Computed values

GGA-PBEsol predicts that the (110) facet of CsH₆KMn [F4̄3m] (9.0 Å thin film) has a surface energy of 0.15 J/m².

PBE+D4 predicts that the (100) surface of Sr4As2O [I4/mmm] (12.2 Å film) (remark: doubtful: it includes the strain energy of another functional's geometry) has a surface energy of 0.82 J/m².

MACE-MPA-0 (machine-learned potential) gives MgO₆Si₂Zn [R3] a bulk modulus of 179 GPa.

r²SCAN predicts that a neutral N vacancy (site 6 of 8) in SnGeSi4N8 [Pm] (28-atom cell, from the pure elements) (remark: doubtful: it includes the strain energy of another functional's geometry) has a formation energy of 5.74 eV.